First-principles data

crystal & space group & method & remark & energy of mixing from TiNbSiGe and TiTaSiGe in the Pmmn structure [meV/atom] \\
\hline
Ti2TaNbSi2Ge2 & Pmm2 & BLYP & doubtful: it includes the strain energy of another functional's geometry & -0.218 \\